First-principles data

Compound  Case  Theory  Remark  ΔH(298 K) of reaction [eV]
the reaction 1/2 AlH3(N(CH3)3)(g) + 1/2 [Cu(Me-amd)]2(g) → Cu(s) + 1/2 AlH2(Me-amd)(g) + 1/2 HMe-amd(g) + 1/2 N(CH3)3(g)  HMe-amd: N,N'-dimethylacetamidine, Me-amd: N,N'-dimethylacetamidinate  ωB97M(2) with measured sublimation enthalpies  the same calculation in ωB97M-V missed its lab check  -0.50
the reaction CoCp(CO)2(g) + 5 O2(g) → Co(s) + 5 CO2(g) + 2 CO(g) + 5/2 H2(g)  -  ωB97M(2) with measured sublimation enthalpies  the same calculation in ωB97M-V missed its lab check  -18.47
the reaction 8 Ti(CH3)Cl3(g) + 2 SiH4(g) → TiSi2(s) + 3 TiCl4(g) + 4 TiCl3(g) + 8 CH4(g)  -  ωB97M(2) with measured sublimation enthalpies and rev-vdW-DF2's formation energy of the solid  the same calculation in ωB97M-V missed its lab check  -4.82
overall reaction MoI4(g) + 6 Si2Cl6(g) = MoSi2(s) + 6 SiCl4(g) + 4 SiCl3I(g)  -  ωB97M-V with measured sublimation enthalpies and rev-vdW-DF2's formation energy of the solid  this method missed its lab check  -5.21
growth of solid Ti5Si3 from vapor-phase reactants (5 TiF4 + 24 SiH2Cl2 → Ti5Si3 + 5 SiF4↑ + 16 SiHCl3↑ + 16 H2↑)  -  ωB97M-V with measured sublimation enthalpies and rev-vdW-DF2's formation energy of the solid  this method missed its lab check  -9.92
reaction NiCp(NO)(g) + 5 H2O2(g) → Ni(s) + 5 CO2(g) + 15/2 H2(g) + NO(g)  -  ωB97M(2) with measured sublimation enthalpies  the same calculation in ωB97M-V missed its lab check  -13.59
the reaction 1/2 [ScCl3]2(g) + 5/4 Si2H6(g) → ScSi(s) + 3/2 SiCl2(g) + 15/4 H2(g)  -  ωB97M-V with measured sublimation enthalpies and rev-vdW-DF2's formation energy of the solid  this method missed its lab check  2.75
reaction Ir(CH2CHCH2)(CO)3(g) → Ir(s) + 3/2 C2H2(g) + 3 CO(g) + H2(g)  -  ωB97M-V with measured sublimation enthalpies  this method missed its lab check  4.03
the reaction PtF6(g) + 3 SiH4(g) → Pt(s) + 3 SiF2(g) + 6 H2(g)  -  ωB97M(2) with measured sublimation enthalpies  the same calculation in ωB97M-V missed its lab check  -14.08
the reaction Mo(N(CH3)2)4(g) + 4 NH3(g) → Mo(s) + 8 HCN(g) + 14 H2(g)  -  CCSD(T) with measured sublimation enthalpies  -  11.46
the reaction 2 Ni(CH2CHCH2)Cp(g) + 101/14 Al(CH3)3(g) → Ni2Al3(s) + 2 Al(CH3)2Cp(g) + 31/14 AlCp(g) + 11/14 H2(g) + 88/7 CH4(g)  -  ωB97M(2) with measured sublimation enthalpies and rev-vdW-DF2's formation energy of the solid  the same calculation in ωB97M-V missed its lab check  -4.85
reaction Rh(CH2CHCHCH2)Cp(g) + 47/6 O3(g) → Rh(s) + 9 CO2(g) + 11/2 H2O(g)  -  ωB97M(2) with measured sublimation enthalpies  the same calculation in ωB97M-V missed its lab check  -66.46
reaction Ru(cymene)(chd)(g) + 2/3 O3(g) → Ru(s) + cyclo[C(C(CH2)(CH3))CHCHC(CH3)CHCH](g) + C6H6(g) + 2 H2O(g)  chd: 1,3-cyclohexadiene, cymene: p-cymene  ωB97M-V with measured sublimation enthalpies  this method missed its lab check  -6.23
the reaction Ni(iPr-amd)2(g) + SiH3Cl(g) → NiSi(s) + 2 CH3CH(CH3)NCHCH3(g) + 4/3 CH3CCH(g) + 2 HCN(g) + 10/3 H2(g) + HCl(g)  iPr-amd: N,N'-diisopropylacetamidinate  ωB97M-V with measured sublimation enthalpies and rev-vdW-DF2's formation energy of the solid  this method missed its lab check  5.41
reaction WCl6(g) + 3 chd(g) → W(s) + 3 C6H6(g) + 6 HCl(g)  chd: 1,3-cyclohexadiene  CCSD(T) with measured sublimation enthalpies  -  -0.83